formula & system & functional & remark & computed band gap E$_g$ (counting any defect levels) [eV] \\
\hline
Ag-doped monoclinic Hf$_{0.5}$Zr$_{0.5}$O$_2$ (P21/c) with Ag on 6.25% of cation sites and charge-compensating vacancies on 4.69% of O sites & zero stress, one Hf$_{15}$Zr$_{15}$Ag$_2$O$_{61}$ special quasirandom structure (SQS) & r²SCAN & not checked against measurements & 2.74 \\
layered hexagonal (held flat) GaN with Mg on 16.7% of the cation sites and Hf on 16.7% of the cation sites & clamped to the wurtzite phase's (0001) plane at 0% biaxial strain, one quasi-random Ga32Mg8Hf8N48 cell & LDA & the same calculation in HSE06 missed its lab check & 1.67 \\